Calculated properties

compound & system & functional & remark & result \\
\hline
hydroxylated α-cristobalite SiO$_{2}$(101) (single silanols, 4.9 OH/nm²) & reaction Mg-O-H* + GaMe3 → Mg-O-GaMe2* + CH4 (next cycle's ligand exchange; following O-H* + MgCp2 → O-Mg(C5H5)* + CpH and then O-Mg(C5H5)* + H2O → O-Mg(OH)* + CpH; the grafted Mg is bonded to two O and one OH of the surface), 1.63 nm² cell & r2SCAN+rVV10 & not checked against measurements; the starting surface has a lower form & pre-reaction adsorption energy (negative = energetically favorable) -1.31 eV; overall reaction energy ΔE (isolated reactants → isolated products) -1.24 eV; net energy change for adsorption plus surface reaction, starting from separated reactants and excluding product desorption -1.35 eV; ΔE for desorption of the volatile product 0.11 eV \\
Ge(111), with one H on each top Ge atom & etch step (*Ge)Ge(OH)3 + HF(g) → *GeH + GeF(OH)3(g) (HF breaking the last Ge-Ge back bond), 1.25 nm² cell & RPBE//r2SCAN+rVV10 & not checked against measurements & energy of adsorption before reaction (negative = favourable) -0.33 eV; overall reaction energy (isolated reactants to isolated products) -0.20 eV; energy of reaction from infinitely separated reactants to surface-bound products prior to desorption 0.02 eV; energy required to desorb the volatile reaction product -0.22 eV \\
otherwise H-covered Si(001)-2×1 with rebonded SB steps & reaction PH2C(CH3)3(g) → PH2* + C(CH3)3* (dissociative adsorption) at two neighbouring rebonded atoms at a step's foot (bare Si and bare Si), 4.73 nm² cell & rev-vdW-DF2//r2SCAN+rVV10 & not checked against measurements & ΔE$_{ads}$ before reaction (negative if bound) -1.69 eV; overall reaction energy, from the separated reactants to the product -2.81 eV \\